First-principles data

Within r2SCAN meta-GGA, Sr3IrGa [Pmmn] is found to have an average QTAIM charge of Sr of 1.20 e, an average QTAIM charge of Ir of -2.36 e and an average QTAIM charge of Ga of -1.25 e.
Zn5AuPd4 [P4/mmm] was studied in r2SCAN meta-GGA, where its modulus of rigidity (G) equals 46.1 GPa, its elastic modulus equals 126 GPa, its Poisson coefficient equals 0.36, its ρ equals 11 g/cm³, its bulk modulus −V(∂P/∂V) equals 154 GPa and its A_U equals 1.7.
LaIr3Cu2 [P6/mmm] was studied in r2SCAN meta-GGA, where its magnetic moment equals 0.00 μ_B/atom.
BeCl2·4H2O [P2_1/c] was studied in r2SCAN+rVV10, where its electron DOS mass m_de equals 0.47 m0, its N_c at 300 K equals 8.1e+18 cm^-3, its energy distance from the lowest conduction band to the next equals 0.91 eV, its m_h* equals 8.7 m0, its valence-band density-of-states effective mass equals 9.8 m0 and its effective density of states for holes at T = 300 K equals 7.7e+20 cm^-3.
CuHf4Si4 [C2/m] was studied in r2SCAN meta-GGA, where its 11 component of the elastic stiffness tensor in Voigt notation equals 354 GPa, its 12 component of the elastic stiffness tensor in Voigt notation equals 90.6 GPa, its 13 component of the elastic stiffness tensor in Voigt notation equals 65.0 GPa, its 22 component of the elastic stiffness tensor in Voigt notation equals 257 GPa, its 23 component of the elastic stiffness tensor in Voigt notation equals 115 GPa and its 33 component of the elastic stiffness tensor in Voigt notation equals 303 GPa.
antiperovskite AlPr3C [Pm-3m] was studied in r2SCAN meta-GGA, where its atomic volume equals 27.4 Å³/atom.
Within r2SCAN+rVV10, In2Ba3P4 [C2/c] is found to have a P 3p-band center vs. VBM (occupied states) of -1.66 eV.
Within r2SCAN meta-GGA, AuAgPd2 [I4/mmm] is found to have a R(450 nm) of 50 %, a R(550 nm) of 57 %, a R(633 nm) of 59 % and a R(650 nm) of 60 %.